DFT-r2SCAN gives an O atom (bonded to 3 In and 1 Ga at 1.95 to 2.24 Å) in amorphous In-Ga oxide (In:Ga = 3:1) (defect-free, quenched sample 7) (remark: such values missed their lab check; a learned potential made the glass) a C_Q(¹⁷O) of 2.22 MHz and a η (EFG) of 0.86.

DFT-r2SCAN gives one excess Cd atom in B2 Ti1 in #191 (on a B site, having kicked out the B atom) a Cd Bader charge of -0.50 e, a Cd site moment, m(Cd) of 0 Bohr magnetons, a relaxation volume of 27.0 Å^3, a shortest Cd-B interatomic distance of 2.03 Å and a shortest Cd-Ti interatomic distance of 2.50 Å.

PBEsol on rescaled r²SCAN geometries predicts that a free-standing 0.64 nm thick (111) film of TaC in Fm-3m (5 atomic layers, both faces Ta-terminated, 300 K, current along [10-1]) (remark: not checked against measurements) has a Sharvin conductance per unit width with E_F shifted by -0.2 eV of 9.67 G₀/nm, a Sharvin conductance per unit width with E_F shifted by -0.1 eV of 9.70 G₀/nm, a Sharvin conductance per unit width with E_F shifted by +0.1 eV of 6.19 G₀/nm and a Sharvin conductance per unit width with E_F shifted by +0.2 eV of 5.87 G₀/nm.

r²SCAN on HSE06 geometries predicts that the H_i–Ti_Al center in Al1 N1 (charge q = -2, electron spin 1, symmetry ≈ Cs) has a total spin population on the Al atoms of 0.19 electrons, a total spin population on the H atoms of 0.10 electrons, a total spin population on the N atoms of 0.25 electrons and a total spin population on the Ti atoms of 1.46 electrons.

optB88-vdW//rev-vdW-DF2 gives the reaction SiHCl3* → SiHCl2* + Cl* on Si-terminated tetragonal WSi2(112) precovered with 9.6 CO per nm² (1.24 nm² cell) (remark: the same calculation in rev-vdW-DF2 missed its lab check on clean surfaces' barriers; the surface itself rearranges; the layer rearranges into a lower form than its reference; the layer has a lower arrangement that the search missed; counts from the reactant's rearranged layer; the top may be too high, as its layer is in a higher form than the reactant's; the search may have missed a lower arrangement of the layer; may include a further rebuilding of the surface; the layer is metastable) an energy barrier for the surface reaction from the adsorbed initial state of 1.10 eV.

HSE06 on r²SCAN geometries gives an O atom (bonded to 4 In; 3.71 Å from the defect) at an O vacancy with one H 2.1 Å away (charge -1; as H on metal; the missing O was bonded to 3 In; the metals nearest to the vacant site are In at 1.6 Å, In at 1.8 Å, In at 2.1 Å, In at 3.6 Å and In at 3.8 Å) in a-In2O3 (remark: such values missed their lab check; a learned potential made the glass; it may ionize in a larger cell; metals trap two of the electrons, and in HSE06 such forms are almost never as stable as charge +1; the sign means little, as η is near 1) a C_Q(¹⁷O) of -3.20 MHz.

ωB97M-V/SMD//B3LYP-D4 with 12 explicit outer waters and a learned potential's vibrations gives the aqueous conversion of [Cd(C4H4O6)(OH)(H2O)2]⁻ (octahedral, singlet, ligand bound by 2 alcohol OH and 1 carboxyl O, protonated at coordinated alcohol O ×2) to [Cd(C4H3O6)(H2O)4]⁻ (octahedral, singlet, ligand bound by 1 alcohol O and 1 carboxyl O, protonated at alcohol O) (balanced by liquid water; ligand, in any protonation state: L-tartrate) (remark: not checked against measurements; unsure by about 10 kJ/mol) a standard Gibbs energy change at 25 °C of 9.0 kJ/mol.

DD-PBE0 on HSE06 geometries predicts that the Si_Ga–Cd_Ga center in Ga1 N1 (charge +1, spin 1/2, about C1 symmetry, nucleus: Si with 4 N at 1.74 to 1.80 Å, part of the defect, 3.92 Å from the atom with the most spin) has a net unpaired spin inside the atomic Voronoi polyhedron of 0.000 electrons.